{"formula": "Mo(C6H6)(CO)3(a) → Mo(C6H6)(CO)2(a) + CO(a) on hydrogen-precovered molybdenum (110) at 11.4 H nm⁻²", "case": "1.75 nm² cell", "xc": "harmonic transition-state theory on optB88-vdW//rev-vdW-DF2", "remark": "the same calculation in rev-vdW-DF2 missed its lab check on clean surfaces' barriers; the barrier may be too high, as the path starts above the reactants' lowest state; only an estimate, as no saddle converged; may be too fast, as any rise to the separated fragments isn't counted", "log10 of the forward rate constant in s⁻¹ at 200 °C": 4.5, "log10 of the forward rate constant in s⁻¹ at 300 °C": 6.0, "log10 of the forward rate constant in s⁻¹ at 400 °C": 7.1, "log₁₀ of the reaction probability per gas-surface collision at 300 °C, without blocking by the layer": 0.0}